First-principles data

[rev-vdW-DF2] OH adsorbed on Ir(111) precovered with 7.8 O per nm², 1.03 nm² cell: shortest bond from adsorbate O to surface Ir = 1.97 Å, O-H bond length within the adsorbate = 0.98 Å